Calculated properties

We ran optPBE-vdW on Pb2Sn2S3Se (space group #166) (-4.5% uniaxial deformation along [0001]) and found that its mean atomic volume is 27 Å^3/atom.